First-principles data

amorphous InGaZnO4 of low density (4.75 g/cm³), Zn atom (bonded to 4 O at 1.92 to 2.14 Å), defect-free, quenched sample 5 by LAK on r2SCAN geometries (remark: such values missed their lab check; a learned potential made the glass) → C_Q(⁶⁷Zn) 23.5 MHz